r²SCAN+rVV10 predicts that C$_8$H$_4$Cl$_{12}$CuN$_6$ in P$\bar{1}$, No. 2 has a net magnetization of 0.022 T. r2SCAN predicts that Cu$_4$Al in I4/m, No. 87 has a color coordinate L* of 87, a CIELAB a* of 12, a colour coordinate b* of 29 and a C* value in CIELAB color space of 31. r2SCAN predicts that Ta$_2$NbWCo$_2$ in Fmm2, No. 42 has a mean Bader charge on tantalum atoms of 0.76 e, a mean Bader charge on niobium atoms of 0.93 e, a mean Bader charge on tungsten atoms of -0.17 e and a mean Bader charge on cobalt atoms of -1.14 e. r2SCAN predicts that La$_2$YCoSn in P4/mmm, No. 123 has a principal component of the electric field gradient at the lanthanum site of 23.8 ×10²¹ V/m², an EFG asymmetry parameter η at the La site of 0.61, a magnitude of the La quadrupole coupling constant of 119 MHz, a position of the highest-frequency peak in the lanthanum NQR spectrum of 24.4 MHz, a principal component of the electric field gradient at the yttrium site of -13.9 ×10²¹ V/m² and an EFG asymmetry parameter η at the Y site of 0.00.